First-principles data

| Compound | Symmetry | Case | Functional | Remark | Result |
|---|---|---|---|---|---|
| K2LiZnBr5 | Cmc21 | - | r²SCAN+rVV10 shifted to the HSE06 gap | - | long-wavelength refractive index 1.75; high-frequency dielectric constant 3.08; refractive index n (λ = 589 nm) 1.79; birefringence in the long-wavelength limit 0.012; birefringence at a wavelength of 589 nm 0.013; Abbe's number 34 |
| hexagonal Ni4YB | P6/mmm | - | r²SCAN | - | shear modulus 83.3 GPa; modulus of elasticity in tension 216 GPa; negative ratio of transverse to axial strain 0.29; mass density 7.62 g/cc; bulk modulus 174 GPa; A^U 0.05 |
| orthorhombic Ga5ZnIr6 | Cmmm | - | r²SCAN | - | principal EFG component Vzz at the Zn site 0.13 ×10²¹ V/m²; Zn quadrupolar asymmetry parameter ηQ 0.28; Zn quadrupolar coupling constant CQ (absolute value) 0.374 MHz; maximum zinc nuclear quadrupole resonance (NQR) frequency 0.110 MHz |
| cubic GaCu4Sc | F-43m | - | r²SCAN | - | principal EFG component Vzz at the Sc site 0.00 ×10²¹ V/m²; principal EFG component Vzz at the Cu site -6.57 ×10²¹ V/m²; Cu quadrupolar asymmetry parameter ηQ 0.00; Cu quadrupolar coupling constant CQ (absolute value) 34.9 MHz; maximum copper nuclear quadrupole resonance (NQR) frequency 17.5 MHz; principal EFG component Vzz at the Ga site 0.00 ×10²¹ V/m² |
| triple perovskite Os2Ba3LiO9 | - | - | r²SCAN | - | calculated E_CBM − E_VBM in the gapped spin channel 1.08 eV |
| cubic W2TaTi | F-43m | - | r²SCAN | - | DOS at the Fermi level 1.08 per eV per atom |
| monoclinic CoY2Ca | C2/m | - | r²SCAN | metallic, and in good metals electrons carry most of the heat | Pugh's ductility index (B/G) 1.84; longitudinal sound velocity vL 3.86 km s⁻¹; transverse sound velocity 2.17 km s⁻¹; average sound velocity 2.41 km s⁻¹; characteristic Debye temperature Θ 233 K; minimum lattice thermal conductivity κ_min 0.48 W/m-K |
| orthorhombic AgCeKS3 | Cmcm | - | r²SCAN+rVV10 | - | average QTAIM charge of K 0.84 e; average QTAIM charge of Ag 0.28 e; average QTAIM charge of Ce 1.93 e; average QTAIM charge of S -1.02 e |
| hexagonal SnSc4SiC2 | P-6m2 | 119Sn Mössbauer spectroscopy | r²SCAN | - | Sn Mössbauer isomer shift with respect to CaSnO3 or SnO2 2.25 mm/s; electric quadrupole splitting at the tin nucleus 3.20 mm/s; principal EFG component Vzz at the Sn site -38.6 ×10²¹ V/m²; Sn quadrupolar asymmetry parameter ηQ 0.00 |
| hexagonal SnRh2Sr | P63/mmc | - | r²SCAN | - | density of states at the Fermi level with spin-orbit coupling 0.35 per eV per atom |
| tetragonal AlMnPt2 | P4/mmm | - | r²SCAN | - | mean Pt Bader volume 21.2 Å³; mean Mn Bader volume 9.9 Å³; mean Al Bader volume 5.7 Å³ |
| triclinic C3H14F5N | P-1 | - | r²SCAN+rVV10 | - | conduction-band density-of-states effective mass 0.79 m0; conduction band effective density of states Nc at 300 K 1.8e+19 cm⁻³; energy separation to the next conduction band 1.08 eV; hole effective mass mp* 11 m0; mdh* 10 m0; 300 K effective density of valence-band states NV 8.2e+20 cm⁻³ |
| rhombohedral OsCsF6 | R-3 | - | r²SCAN | - | formation energy from the elements -2.4 eV/atom |
| triclinic C11H8ClN5O7 | P-1 | - | r²SCAN+rVV10 | - | electron effective mass at 15° from the normal to the ac plane 1.6 m0; conduction-band effective mass at 13° from the a axis 11 m0 |
| Ca2AgUS5 | Cmc21 | - | r²SCAN | - | V/N 24 Å3/atom |
| tetragonal Zn8Co4Hf | I4/mmm | - | r²SCAN | - | magnetic moment on the hafnium atom 0.09 Bohr magnetons; magnetic moment on the cobalt atom 1.53 Bohr magnetons |